Calculated properties

compound; system; method; remark; result
the reaction Mo(HN(CH3)2)(N(CH3)2)3N* → Mo(N(CH3)2)3N* + HN(CH3)2* on Mo/N-terminated β-Mo2N(001); -; rev-vdW-DF2; this method puts whole depositions too far uphill; surface reaction energy ΔE, each adsorbate in its own cell -1.65 eV
TiSi2O6 with an amorphous structure; reaction Ti-O + NH3 → Ti-NH2 + H-O of one molecule with one Ti-O bond, at one 1.93 Å bond picked as typical, with the attacked Ti bonded to 5 O, and the leaving O to 3 Ti at angles of 92° and 128° to the bond; rev-vdW-DF2 on r2SCAN+rVV10 geometries; "the same calculation in r2SCAN+rVV10 missed its lab check on reaction energies; a learned potential made the glass; other bonds change too; the search is unsure in glasses with a metal"; reaction energy ΔE referenced to the isolated molecule and the bare glass, negative if favorable 0.53 eV
the reaction SiH3Cl* → SiH2Cl* + H* on Si-terminated Mo3Si(110) precovered with 3.0 CO per nm²; 1.35 nm² cell; optB88-vdW//rev-vdW-DF2; not checked against measurements; surface reaction energy ΔE, each adsorbate in its own cell 0.19 eV
hydroxylated monoclinic HfO2(001), with 7.6 bridging OH per nm²; "reaction O-H* + (O)2Zr(C5H5)(NMe2)* → (O)3Zr(C5H5)* + HNMe2 (later ligand exchange; following O-H* + ZrCp(NMe2)3 → O-Zr(C5H5)(NMe2)2* + HNMe2 and then O-H* + O-Zr(C5H5)(NMe2)2* → (O)2Zr(C5H5)(NMe2)* + HNMe2; the grafted Zr is bonded to three O of the surface), 1.06 nm² cell"; rev-vdW-DF2//r2SCAN+rVV10; not checked against measurements; "energy of the separated products relative to the initial state 1.66 eV; ΔE_rxn to the separated products at the best site found 0.44 eV; energy of reaction to the adsorbed products, without desorption 0.44 eV; ΔE for desorption of the volatile product 1.21 eV"
the reaction cyclo[CH(SiCl2)CHCHCHCH]* → cyclo[CH(SiCl)CHCHCHCH]* + Cl* on Si/Ti-terminated C54-TiSi2(131) (axes a < b < c); -; optB88-vdW//rev-vdW-DF2; not checked against measurements; surface reaction energy ΔE, each adsorbate in its own cell -0.50 eV
reaction Ru(dmbd)(CO)3* → Ru(CH3C(CH)C(CH2)CH3)(CO)3* + H* on Ru(10-15); dmbd: 2,3-dimethylbutadiene; optB88-vdW//rev-vdW-DF2; this method puts whole depositions too far uphill; surface reaction energy ΔE, each adsorbate in its own cell -0.64 eV
the reaction CH3CHCH* → CH2CHCH* + H* on Rh(100); -; optB88-vdW//rev-vdW-DF2; not checked against measurements; surface reaction energy ΔE, each adsorbate in its own cell -0.33 eV
Zr2Al2O7 with an amorphous structure; reaction Al-O + HCl → Al-Cl + H-O of one molecule with one Al-O bond, at one 1.78 Å bond picked for a low transition state, with the attacked Al bonded to 4 O, and the leaving O to 1 Al and 2 Zr at angles of 93° and 104° to the bond; PBE0-D3(BJ) on r2SCAN+rVV10 geometries; "the same calculation in r2SCAN+rVV10 missed its lab check on reaction energies; a learned potential made the glass; other bonds change too; the search is unsure in glasses with a metal; the molecule falls apart with no barrier; the attacked bond doesn't fully break"; reaction energy ΔE referenced to the isolated molecule and the bare glass, negative if favorable -0.27 eV
Ge(001) 2×1 surface without co-adsorbates; reaction F* + H* → HF(g) (recombinative desorption) at neighbouring atoms of two dimers in one row (Ge-F and Sn-H), 2.56 nm² cell; RPBE//r2SCAN+rVV10; not checked against measurements; "E_rxn to fully separated products 0.48 eV; pre-desorption reaction energy (to adsorbed products) 0.46 eV; energy cost of desorbing the gaseous product from the surface 0.01 eV"
reaction Ni(tmeda)Cl* + Al(CH3)3Cl* → Ni(tmeda)(CH3)Cl* + Al(CH3)2Cl* on Ni(111); tmeda: tetramethylethylenediamine; r2SCAN+rVV10//rev-vdW-DF2; "this method puts whole depositions too far uphill; a bond is so stretched that an adsorbate may be little more than its pieces; a pose with a barely broken bond is lower"; surface reaction energy ΔE, each adsorbate in its own cell 0.71 eV
elementary step CH2CH(CH2)N* + * → CH2CHCH2* + N* on NiAl(100) with Al termination; -; rev-vdW-DF2; not checked against measurements; surface reaction energy ΔE, each adsorbate in its own cell -0.28 eV
Pt(111) surface, no adsorbates or surface termination groups; reaction AlMe2(OiPr) → AlMe(OiPr)* + Me* (dissociative adsorption), 1.07 nm² cell; rev-vdW-DF2//r2SCAN+rVV10; "not checked against measurements; its electronic state is in doubt"; reaction energy ΔE, separated reactants → product -2.74 eV
SiH2I_ad → SiH2_ad + I_ad on the (010) facet of ScSi terminated by both Sc and Si (axis lengths c < a < b); -; r2SCAN+rVV10//rev-vdW-DF2; "not checked against measurements; a bond is so stretched that an adsorbate may be little more than its pieces"; surface reaction energy ΔE, each adsorbate in its own cell -0.85 eV
reaction Al(CH3CH(CH2)CH3)* + H* → Al* + CH3CH(CH3)CH3* on Al/Cu-terminated η2-CuAl(001) (axes b < c < a); -; rev-vdW-DF2; this method puts whole depositions too far uphill; surface reaction energy ΔE, each adsorbate in its own cell -0.23 eV
elementary step CH3NC(CH3)NCH2* → CH3NC(CH3)N* + CH2* over (Ni,Si)-terminated NiSi(010) indexed with b < a < c; -; rev-vdW-DF2; not checked against measurements; surface reaction energy ΔE, each adsorbate in its own cell -0.15 eV
Ta(110) with 0.8×10¹⁴ Cl/cm² on its terrace; etch step *TaOCl + *Cl → TaOCl2(g) (the Ta is an adatom, and takes Cl from the terrace), 1.23 nm² cell; rev-vdW-DF2//r2SCAN+rVV10; not checked against measurements; "energy change of the surface reaction up to the adsorbed products, without desorption 0.60 eV; reaction energy to the adsorbed product in its lowest form found 0.42 eV"
hydroxylated hexagonal La2O3(0001), with 10.0 OH per nm²; "reaction O-H* + O-Ta(NtBu)(NEt2)2* → (O)2Ta(NtBu)(NEt2)* + HNEt2 (later ligand exchange; following O-H* + Ta(NtBu)(NEt2)3 → O-Ta(NtBu)(NEt2)2* + HNEt2; the grafted Ta is bonded to one O and one OH of the surface), 1.20 nm² cell"; ωB97M-V//r2SCAN+rVV10; not checked against measurements; reaction energy to separated products at the most favorable site found 0.37 eV
on Cu(111), the step Cu(cyclo-CCHCHCHCH)(a) → Cu(a) + cyclo-CCHCHCHCH(a); -; optB88-vdW//rev-vdW-DF2; "this method puts whole depositions too far uphill; an adsorbate's ring lies on the surface, and has nearly left its metal"; surface reaction energy ΔE, each adsorbate in its own cell 0.59 eV
formation of 2 NH2* from N2H4* on Ir(111) with acac preadsorbed at an areal density of 1.9 nm⁻²; 1.61 nm² cell, acac: acetylacetonate; optB88-vdW//rev-vdW-DF2; not checked against measurements; surface reaction energy ΔE, each adsorbate in its own cell -0.97 eV
elementary step *AlH2(N(CH3)3) → *AlH2 + *N(CH3)3 on the Al termination of Ni2Al3(10-11); -; optB88-vdW//rev-vdW-DF2; this method puts whole depositions too far uphill; surface reaction energy ΔE, each adsorbate in its own cell -0.08 eV
reaction Ru(tmm)(CO)2* → Ru(tmm)(CO)* + CO* on Al/Ru-terminated RuAl(110); tmm: trimethylenemethane; r2SCAN+rVV10//rev-vdW-DF2; "this method puts whole depositions too far uphill; the slab's lower magnetic state isn't used"; surface reaction energy ΔE, each adsorbate in its own cell -0.11 eV
amorphous Zn2SiO4; reaction Si-O + H2 → Si-H + H-O of one molecule with one Si-O bond, at one 1.6 Å bond picked for a low transition state, with the attacked Si bonded to 4 O, and the leaving O to 1 Si and 1 Zn at an angle of 109° to the bond; r2SCAN+rVV10; "this method missed its lab check on reaction energies; a learned potential made the glass; other bonds change too; the search is unsure in glasses with a metal; reducing the cations instead may be far more favourable"; reaction energy ΔE referenced to the isolated molecule and the bare glass, negative if favorable 0.42 eV
fivefold site on the (01-12) surface of GaF3; "ligand transfer F* + BCl3 → Cl* + BFCl2, which hands Cl to a top Ga atom (originally bonded to 5 F; already with 1 Cl in place of as many F), 2.01 nm² cell"; ωB97M-V//r2SCAN+rVV10; "not checked against measurements; other bonds change too"; final-state energy before desorption, relative to the separated reactants -1.21 eV
otherwise H-terminated Si(001)-(2×1); "reaction SnH3* + H* → SnH2* + H2(g) (elimination from an adsorbed fragment; the group's H leaves with the other site's H) at the two atoms of one dimer (Si-SnH3 and Si-H), 2.36 nm² cell"; HSE06-D3(BJ)//r2SCAN+rVV10; "not checked against measurements; a state may be no true minimum; the path's product lies well above the lowest"; "energy of reaction to the adsorbed products, without desorption 2.01 eV; ΔE for desorption of the volatile product 0.05 eV"